Q: What does DFT (r2SCAN) give for ZrAl8C7 in R-3m?
A: The EPC constant λ at an n-type doping level of 0.05 electrons/atom (r2SCAN) is 0.35, the α²F-weighted log-average phonon energy from r2SCAN with 0.05 excess electrons per atom is 32.9 meV, the superconducting critical temperature T$_{c}$ at an electron doping of 0.05 per atom (anisotropic theory, r2SCAN) is 5.0 K and the r2SCAN superconducting T$_{c}$ for n-type doping of 0.05 electrons/atom is 0.6 K.